First-principles data

When a Zn atom (neighbours O at 1.97, 2.00, 2.03 and 2.06 Å; nearest metal Zn at 2.78 Å) in non-crystalline InGaZnO4 formed by cooling at 3 kelvin per picosecond (defect-free, melt-quenched sample 4) is calculated with r2SCAN (remark: not checked against measurements; a learned potential made the glass), the ΔEB(Zn 1s, initial state) with respect to the pristine-film Zn average is 0.26 eV.
When the reaction O-W(NtBu)2(NMe2)* + H2O → O-W(NtBu)2(OH)* + HNMe2 (co-reactant's ligand exchange; following O-H* + W(NtBu)2(NMe2)2 → O-W(NtBu)2(NMe2)* + HNMe2; the grafted W is bonded to one O of the surface) on alpha-cristobalite SiO2 (101) surface, single silanol coverage 4.9 /nm² (surface supercell of 1.63 nm²) is calculated with r2SCAN+rVV10, the zero-point vibrational energy (ZPVE) correction to the barrier height, measured from the adsorbed state is -0.05 eV, the ZPE contribution to the saddle-point energy relative to the separated reactants is 0.05 eV, the ZPE correction to the adsorption energy of the unreacted adsorbed state is 0.10 eV and the zero-point vibrational energy (ZPVE) correction to the reaction energy between separated reactants and separated products is 0.09 eV.
We ran HSE06 on r2SCAN geometries on a Ga atom (bonded to 4 O; 3.05 Å from the defect) at an O vacancy (charge +2; the missing O was bonded to 3 Ga; nearest metals Ga at 2.0 Å, Ga at 2.1 Å, Ga at 2.7 Å, Ga at 3.0 Å and Ga at 3.0 Å) in amorphous form of Ga2O3 (remark: such values missed their lab check; a learned potential made the glass) and found that its ⁷¹Ga NMR quadrupolar coupling parameter C_Q is 12.1 MHz.
When the gas-phase reaction Al(N(CH3)2)I2 → AlI2 + N(CH3)2 is calculated with ωB97M-V//PBE0-D3(BJ) (remark: not checked against measurements), the reaction enthalpy at 298 K is 378.5 kJ mol⁻¹.
When (Gd, Ta) co-doped monoclinic HfO2 (P21/c) with 3.12% Gd and 3.12% Ta on the cation sites (cell and ions relaxed to zero stress, single Hf30GdTaO64 SQS cell) is calculated with r2SCAN+rVV10, the monoclinic cell angle is 99.2 ° and the cell volume normalised by the number of cation sites is 34.36 Å³.
When the reaction Ti(CH3)2Cp2(g) + 3 Al(C2H5)3(g) → Al3Ti(s) + 12/5 CpH(g) + 9 C2H4(g) + 53/10 H2(g) is calculated with r2SCAN+rVV10//rev-vdW-DF2 (remark: this method missed its lab check, putting depositions too far uphill), the electronic energy change of the reaction, ΔE is 10.63 eV, the reaction free energy ΔG(T = 200 °C, pi = 1 bar for each gas) is 1.33 eV, the reaction free energy ΔG(T = 300 °C, pi = 1 bar for each gas) is -0.30 eV and the reaction free energy ΔG(T = 400 °C, pi = 1 bar for each gas) is -1.91 eV.
When gaseous Cr(PF3)3 (name: tris(trifluorophosphine)chromium) is calculated with ωB97M-V//ωB97X-D3(BJ) (remark: a ground state's spin is unsure), the ΔE_elec(singlet − quintet) is 0.14 eV.
We ran LC-ωPBE-D3(BJ)/SMD//B3LYP-D4 on the reaction of H3PO4 with the Si(OH)2O(SiH2O) ring (a cluster representing strained SiO2) in water that breaks the Si–O bond of Si(OH)2-O (3 additional explicit waters, etchant concentration 1 mol/L, associative mechanism, alternative to the lowest-energy path located) (remark: this method missed its lab check) and found that its ΔG‡ at 25 °C (maximum rise in G from the reactants or any prior minimum) is 42.4 kJ mol⁻¹.
We ran scalar-relativistic r2SCAN on a two-atom system of uncharged C and Br in free space (lowest electronic state located, positive if the negative end points away from Br) and found that its electric dipole moment at an internuclear distance of 0.125 Å is 0.73 D, its electric dipole moment at an internuclear distance of 0.15 Å is 0.50 D, its electric dipole moment at an internuclear distance of 0.2 Å is 0.19 D, its electric dipole moment at an internuclear distance of 0.25 Å is 0.08 D, its electric dipole moment at an internuclear distance of 0.3 Å is -0.81 D and its electric dipole moment at an internuclear distance of 0.35 Å is -0.07 D.
We ran HSE06 on r2SCAN geometries on a Zn atom (neighbours O at 1.91, 1.95 and 2.02 Å; H at 1.72 Å; nearest metal Zn at 2.98 Å; 1.72 Å from the defect) at an O vacancy holding two H (charge +2; as one H on metal and a hydroxyl; the missing O was bonded to 1 In, 1 Ga and 2 Zn; nearest metals In at 1.8 Å, Zn at 2.0 Å, Zn at 2.2 Å, Ga at 2.4 Å and Zn at 3.6 Å) in amorphous In-Ga-Zn oxide (In:Ga:Zn = 2:1:1) (remark: such values missed their lab check; a learned potential made the glass) and found that its QCC C_Q for Zn-67 is -27.6 MHz and its asymmetry ηQ of the quadrupole coupling tensor is 0.72.
We ran ωB97M-V/C-PCM//B3LYP-D4 on Si-Ge bond breaking by H2O in the water-solvated SiH(GeH3)(OH)-GeH3 cluster model of SiGe (direct mechanism in pure water, no adduct, 3 extra explicit H2O) (remark: this method missed its lab check; the change with temperature is unreliable; ωB97M-V's barriers for Ge and SiGe are far above those from measured etch rates) and found that its lg(k/s⁻¹) per bond from Eyring theory in pure H2O at 80 °C is -2.0 and its lg(k/s⁻¹) per bond from Eyring theory in pure H2O at 160 °C is -0.8.
We ran r2SCAN ΔSCF on r2SCAN+rVV10 geometries on a surface Al atom (bonded to F and 4 O, and to Cl of the adsorbate; 1.8 Å below the adsorbate-free surface's top heavy atom) beside intact adsorbed SiMe3Cl on amorphous Al2O3 with 7.2 F per nm² (coverage 0.90 per nm²) (remark: its lab check passed, but had no case like this; one small patch, and a learned potential made the glass; the surface is metastable, as it has a lower form) and found that its ΔBE(Al 2p3/2) vs. the substrate peak is 0.69 eV, its initial-state contribution to the Al 2p3/2 core-level shift relative to the substrate peak is 0.70 eV and its final-state (screening) contribution to the Al 2p3/2 binding energy shift from the substrate line is -0.01 eV.
When Zr2Al [I4/mcm] is calculated with r2SCAN + Boltzmann transport (remark: this method missed its lab check; the mean free path is too short for Boltzmann transport to be reliable), the electrical resistivity due to phonon scattering at 673 K, current along a is 124 micro-ohm cm, the ρc(673 K), phonon-limited is 79.9 micro-ohm cm and the average electrical resistivity over crystal directions at 673 K, phonon scattering only is 105 micro-ohm cm.
When the reaction CH3OH* → CH3* + OH* on Ru/Si-terminated CsCl-type RuSi(110) is calculated with rev-vdW-DF2 (remark: not checked against measurements), the energy of reaction with all species adsorbed separately is -0.37 eV.
When the reaction MoCp2H2 → MoH(C5H5)2* + H* (MoCp2H2 = bis(cyclopentadienyl)dihydridomolybdenum) at a full inhibitor layer of bis(dimethylamino)dimethylsilane (bound by SiMe2(NMe2)2 → SiC6H17N2* + ½ H2; 2.0 per nm²), less one molecule per cell, on bare Mo(110) (1.54 nm² cell) is calculated with r2SCAN+rVV10 (remark: not checked against measurements), the transition-state energy relative to the separated reactants is -2.01 eV, the Ea from the adsorbed state is 0.18 eV, the shift of the transition-state energy by the inhibitor, inhibited less uninhibited surface, each at its best site is 1.26 eV and the energy change of reaction from isolated reactants to adsorbed products is -2.75 eV.
We ran optB88-vdW//PBE0-D3(BJ) on the gas-phase reaction Al(CH3CH(CH2)CH3)Br2 → AlBr2 + CH3CH(CH2)CH3 (remark: not checked against measurements) and found that its reaction enthalpy at 298 K is 302.6 kJ mol⁻¹.
When an isolated pair of neutral He and Mo atoms (lowest electronic state found, spin-unrestricted) is calculated with scalar-relativistic ωB97M-V (remark: unlike r2SCAN's), the difference between the numbers of majority- and minority-spin electrons at 1.5 Å is 4.
We ran HSE06 ΔSCF on a Si atom (bonded to 1 O at 1.65 Å and 3 N at 1.65 to 1.75 Å; 1.6 Å from the defect's centre; 0.3 Å into the amorphous SiO2 from the interface) at an O vacancy (charge 0; 1.4 Å into the amorphous SiO2 from the interface) in a stack of SiO2-on-Si3N4 structure (remark: atoms' shifts narrowly missed their lab check; one small model of the interface; atoms move off their sites; the frozen core made Si's shifts 12% too large in test molecules) and found that its XPS binding-energy shift of Si 2p from the same atom's defect-free value is -1.02 eV.
When Ti lattice-matched in-plane to an Os(0001) substrate (θ = 3 ML) is calculated with r2SCAN+rVV10, the E_vac − EF is 4.41 eV, the shortest adlayer–Os(substrate) interatomic distance, first adlayer is 2.65 Å, the magnitude of the Hirshfeld spin moment per top-layer atom is 1.06 μ_B and the d-band center (εd) of the topmost layer relative to EF is 1.33 eV.
We ran r2SCAN+rVV10//rev-vdW-DF2 on the reaction Ti(HN(CH3)2)(NH2)* → Ti(NH2)* + HN(CH3)2* on N/Ti-terminated TiN(100) (remark: the same calculation in rev-vdW-DF2 missed its lab check) and found that its energy barrier for the surface reaction from the adsorbed initial state is 0.98 eV.
We ran r2SCAN+rVV10//rev-vdW-DF2 on the reaction Ir(C2H4)2(Cp)* → Ir(C2H4)(Cp)* + C2H4* on Ir(111) (remark: this method puts whole depositions too far uphill) and found that its energy of reaction with all species adsorbed separately is -2.86 eV.
When a vacant Ga site holding 2 added H near the interface between amorphous Al2O3 and the amorphous InGa3Zn2O8 beneath it (depth in a-InGa3Zn2O8 = 2.2 Å, relative to interface 1) is calculated with HSE06 (remark: one site in one model; the defect moves or rebonds away from this site; not checked against measurements), the EB (bound if positive) relative to 2 separate interstitial H atoms at 5.5 Å in a-InGa3Zn2O8, for EF = E_CBM(a-InGa3Zn2O8) is 1.03 eV.
We ran scalar-relativistic PBE0 on a two-atom system of uncharged Ni and Re in free space (lowest-energy state found, with respect to the isolated atoms) (remark: not checked against measurements) and found that its interaction energy at a separation of 0.35 Å is 7466.8 eV, its interaction energy at a separation of 0.4 Å is 5029.8 eV, its interaction energy at a separation of 0.45 Å is 3508.6 eV, its interaction energy at a separation of 0.5 Å is 2514.5 eV, its interaction energy at a separation of 0.6 Å is 1342.4 eV and its interaction energy at a separation of 0.7 Å is 724.6 eV.
When a freestanding (110)-oriented rutile TiO2 (P42/mnm) film 4 cation layers thick (biaxially strained by +2%, no adsorbates) is calculated with one-shot HSE06 on r2SCAN+rVV10 orbitals and geometries (remark: not checked against measurements; one-shot gaps come out too wide in this compound; the k-mesh can miss a band edge), the E_vac − E_CBM(bulk) averaged over both faces is 4.17 eV.
We ran r2SCAN ΔSCF on r2SCAN+rVV10 geometries on a C atom (in C2H5; bonded to 2 H and C, and to 3 Cu of the surface) of reacted ZnEt2 (split into C2H5Zn (on Cu) and C2H5 (on Cu)) on pristine copper (111) substrate (θ = 0.67 nm⁻²) (remark: its lab check passed, but had no case like this; other products may be lower) and found that its C 1s core-level binding energy relative to EF (calibrated against one experimental peak) is 283.66 eV.
When the first transition state in the aqueous cleavage of the Si-C bond of Si(CH3)2(OH)-CH3 (a cluster model of a low-k organosilicate) by HF (3 further explicit waters, etchant at 1 mol/L, dissociative path; at this point: Si-C breaks and H transfer) is calculated with ωB97M-V/SMD//B3LYP-D4, the Si–C(leaving group) Wiberg bond index is 0.43, the IAO atomic charge at the Si centre is 1.67 e and the IAO atomic charge on the departing C atom is -0.88 e.
When an isolated pair of neutral Ar and I atoms (lowest electronic state found, classical scattering by the repulsive part of the potential, by centre-of-mass energy) is calculated with scalar-relativistic LDA (remark: not checked against measurements), the momentum-transfer cross section at 100 eV is 4.88 Å², the momentum-transfer cross section at 300 eV is 2.88 Å², the momentum-transfer cross section at 1000 eV is 1.42 Å² and the momentum-transfer cross section at 3000 eV is 0.690 Å².
We ran transition-state theory on PBEsol with r2SCAN+rVV10's prefactor on a single Pt adatom on graphene (remark: the same calculation in r2SCAN+rVV10 missed its lab check on barriers) and found that its site-to-site jump frequency per path along the easiest direction at 25 °C is 4.2e+09 s⁻¹, its site-to-site jump frequency per path along the easiest direction at 100 °C is 1.4e+10 s⁻¹ and its site-to-site jump frequency per path along the easiest direction at 250 °C is 6e+10 s⁻¹.
When a surface Zr atom (bonded to 6 O, and to Cl of the adsorbate; 1.1 Å below the adsorbate-free surface's top heavy atom) beside the adsorbed product of the step O-H* + HfCl4 → O-HfCl3* + HCl on hydroxylated (001) face of monoclinic-phase ZrO2 bearing 7.5 bridging OH groups per square nanometer (θ = 0.93 nm⁻²) is calculated with r2SCAN+rVV10 (remark: the product may have lower forms), the minimum bond distance r_min(Zr–O) is 2.00 Å, the largest bond length d(Zr–O) is 2.29 Å and the surface–adsorbate Zr–Cl bond length is 2.90 Å.
When butanethiol adsorbed on clean (10-10) surface of ruthenium (supercell area of 0.92 nm²) is calculated with transition-state theory on optB88-vdW//r2SCAN+rVV10 (remark: not checked against measurements; its electronic state is in doubt; r2SCAN+rVV10's magnetism here may be an artefact), the Arrhenius Ea for molecular desorption at 250 °C is 1.99 eV, the log10 of the molecular desorption rate constant in s⁻¹ at 150 °C is -5.4, the log10 of the molecular desorption rate constant in s⁻¹ at 250 °C is -0.8, the log10 of the molecular desorption rate constant in s⁻¹ at 350 °C is 2.3 and the log10 of the molecular desorption rate constant in s⁻¹ at 450 °C is 4.4.
We ran DD-PBE0 on HSE06 geometries on v_Hf–v_O in polar orthorhombic hafnia [Pca2_1] (charge -3, spin 1/2, on the O site with 3 Hf at a mean 2.10 Å, about C1 symmetry, nucleus: Hf with 6 O at 2.02 to 2.24 Å, with the most spin) (remark: hardly checked against measurements for such a metal; the electron may be partly the host's own; the orbital term is left out, and may be large; the isotropic part lacks core polarization) and found that its A_iso(¹⁷⁷Hf) is 235 MHz and its axial hyperfine constant b of hafnium-177 with A∥ = a + 2b is 10.9 MHz.
We ran PBEsol (partly with r2SCAN force constants) + T-matrix and Boltzmann transport on Li_Be in bromellite (beryllia) (-1 charge state, excluding phonon scattering by free carriers, isotropic average) (remark: the same calculation in r2SCAN missed its lab check on dopants that give free carriers; the defect's scattering is probably a little low) and found that its critical defect density nc for a 10% loss of lattice thermal conductivity (LTC) at 300 K is 1.8e+19 cm^-3 and its critical defect density nc for a 50% loss of lattice thermal conductivity (LTC) at 300 K is 2.4e+20 cm^-3.